DFT results

When tetragonal Pb3BaO4 (space group I4mm) (+1.5% axial strain in the [100] direction) is calculated with PBEsol, the lowest zone-center optical phonon frequency (negative if imaginary) is 58.17 cm-1, the average high-frequency dielectric constant is 6.323 and the n∞ (orientational average) is 2.514.
When orthorhombic AlPtMo5Nb (space group Pmm2) is calculated with PBEsol, the resistivity ρ at 300 K is 76.3 uOhm cm.
When monoclinic PtSnS2Se2 (space group C2/m) (+1.6% strain along [001], no Poisson relaxation) is calculated with rVV10 (remark: without LO-TO splitting), the highest phonon wavenumber at q = 0 (without LO–TO splitting) is 292 cm-1.
We ran PBEsol on Hf2SnGeO8 (space group C222) and found that its atomic volume is 13.1 Å³/atom.
When orthorhombic AgCu (space group Pmmn) (fixed AuAg cell) is calculated with HSE06, the calculated VBM–CBM gap is 0.00 eV.
When tetragonal CuHfSc2 (space group P4/mmm) (+1% axial strain in the [001] direction) is calculated with BEEF-vdW, the lowest zone-center optical phonon frequency (negative if imaginary) is 103.2 cm-1.
We ran PBEsol on pyrite-type RuO2 and found that its lowest zone-center optical phonon frequency (negative if imaginary) is 219.1 cm-1.
We ran PBEsol+DMFT on rhombohedral VTa2TiC3 (space group R3m) and found that its calculated VBM–CBM gap is 0.00 eV.
We ran HSE06 on orthorhombic Li2GeSe3 (space group Imm2) (biaxial ε∥ = -1%, (001) plane) and found that its lattice constant a is 3.869 Å, its b lattice parameter is 12.00 Å, its lattice constant c is 6.044 Å, its calculated density is 3.829 g cm⁻³, its mean NN distance is 2.390 Å and its shortest Se–X distance (X in the first shell) is 2.301 Å.
We ran SevenNet-l3i5 (machine-learned potential) on rhombohedral InAuPtSr (space group R3m) and found that its lowest zone-center optical phonon frequency (negative if imaginary) is 61.49 cm-1.
We ran r2SCAN+D3(BJ) on TaVCSe2 (space group P3m1) and found that its lowest zone-center optical phonon frequency (negative if imaginary) is 107.7 cm-1.
When orthorhombic Sn7C (space group Amm2) is calculated with PBEsol, the atomic volume is 29.4 Å³/atom.
When trigonal Be2LiNaAs2 (space group P-3m1) is calculated with WC, the harmonic mean of the directional hole effective masses is 0.353 m_0.
We ran PBEsol on W2PtAg (space group Amm2) and found that its density of states N(E) averaged over approximately EF ± 0.2 eV is 0.823 states/eV per atom, its GH is 89.02 GPa, its aggregate Young's modulus Y (VRH) is 239.3 GPa, its Poisson's ratio (Voigt–Reuss–Hill average) is 0.344, its polycrystalline longitudinal elastic wave velocity vl is 4.572 km s⁻¹ and its transverse elastic wave velocity in the polycrystal is 2.228 km s⁻¹.
When monoclinic K2TeBr4I2 (space group C2/m) is calculated with PET-OMAD-S+D3(BJ) (machine-learned potential), the GH is 4.67 GPa, the aggregate Young's modulus Y (VRH) is 12.92 GPa, the Poisson's ratio (Voigt–Reuss–Hill average) is 0.382, the polycrystalline longitudinal elastic wave velocity vl is 2.377 km s⁻¹, the transverse elastic wave velocity in the polycrystal is 1.038 km s⁻¹ and the Debye temperature (elastic) is 108.6 K.
We ran HISS on InGa4As5 (space group R3m) and found that its calculated Eg (direct) is 1.164 eV. When Ga0.8In0.2As (alloy, F-43m) is measured, the band gap is 1.13 eV (film, 300 K, direct; epitaxial single crystal on (100) GaAs, n = 1e17-1e18 cm-3, electroreflectance).